Calculations on 4H-zinc selenide with r2SCAN yield an optical dielectric constant of 6.35, an ε_ionic of 3.01, a refractive index n of 2.52, a Δn of 0.008, a sub-bandgap reflectance of 0.187 and an electronic contribution to the polarizability of 6.96 Å³ per formula unit. As measured, ZnSe (F-43m) has a refractive index of 2.42 (mid-infrared). As measured, ZnSe (zincblende, F-43m) has an electronic permittivity of 6.2 (300 K).
Calculations on Li2WO3(TeO3) (space group P21/c) with HSE06 yield an optical dielectric constant of 3.67, a refractive index n of 1.92, a Δn of 0.179, a sub-bandgap reflectance of 0.099 and an electronic contribution to the polarizability of 13.7 Å³ per formula unit.
With HSE06, we obtain for monoclinic Zr2NiNaF11 (space group C2/m, No. 12) an optical dielectric constant of 2.16, a refractive index n of 1.47, a Δn of 0.013, a sub-bandgap reflectance of 0.036 and an electronic contribution to the polarizability of 14.1 Å³ per formula unit.
Calculations on tetragonal ZnNdSbO (space group P4/nmm, No. 129) with r2SCAN yield an optical dielectric constant of 10.4, an ε_ionic of 13.4, a refractive index n of 3.22, a Δn of 0.497, a sub-bandgap reflectance of 0.276 and an electronic contribution to the polarizability of 15.0 Å³ per formula unit.